According to HLE17, Y3Sc2InN6 [P4/mmm] has an effective mass of electrons of 0.33 m₀.

According to RPA@r2SCAN, trigonal Ti<sub>3</sub>SeS<sub>5</sub> [P31m] has a mixing energy relative to TiSe<sub>2</sub> and TiS<sub>2</sub> in the P-3m1 structure of 4.320 meV per atom.

At the DFT-LDA level, tetragonal Ag<sub>4</sub>Br<sub>3</sub>I [I-42m] shows a m<sub>h</sub>* (harmonic average over directions) of 0.384 m₀, a polycrystalline shear modulus in the Voigt-Reuss-Hill approximation of 4.15 GPa, a Young's modulus E in the Hill approximation of 12.04 GPa, a C<sub>11</sub> of 43.81 GPa, a C<sub>12</sub> of 39.91 GPa and a C<sub>13</sub> of 39.94 GPa.

At the r2SCAN meta-GGA level, trigonal In<sub>6</sub>PSb<sub>5</sub> [P3m1] shows a lowest zone-centre optic mode frequency (negative when imaginary) of 23.70 cm⁻¹, a lattice thermal conductivity (κ<sub>xx</sub> + κ<sub>yy</sub> + κ<sub>zz</sub>)/3 at 300 K of 8.896 W/(m K), a phonon thermal conductivity perpendicular to the c-axis at 300 K of 9.513 W/(m K) and an average lattice thermal conductivity of the isotopically pure crystal at 300 K of 8.933 W/(m K).